DFT results

gaseous Fe(OH)2⁺, sextet, cation of: dihydroxoiron
functional: ωB97X-D3(BJ)
Hirshfeld partial charge on iron: 1.04 e
Hirshfeld charge per hydroxo ligand: -0.02 e
Hirshfeld spin on Fe: 4.12
Hirshfeld spin population ρs of each hydroxo group: 0.44

gaseous FeCl3⁻, quintet, anion of: iron trichloride
functional: ωB97X-D3(BJ)
Hirshfeld partial charge on iron: 0.21 e
Hirshfeld net atomic charge on each chlorine: -0.40 e
Hirshfeld spin on Fe: 3.61
Hirshfeld spin density on each chlorine atom: 0.13

gaseous FeCl(CO)4⁺, singlet, cation of: tetracarbonylchloroiron
functional: ωB97X-D3(BJ)
remark: a ground state's spin is unsure
Hirshfeld partial charge on iron: 0.18 e
Hirshfeld partial charge on chlorine: -0.08 e
least positive Hirshfeld partial charge among the CO ligands: 0.22 e
Hirshfeld charge of the most positive CO ligand: 0.23 e

gaseous FeI2(CO)⁺, quartet, rearranged, cation of: carbonyldiiodoiron
functional: ωB97X-D3(BJ)
Hirshfeld partial charge on iron: 0.41 e
Hirshfeld net atomic charge on each iodine: 0.16 e
Hirshfeld spin on Fe: 3.51
Hirshfeld spin density on each iodine atom: -0.28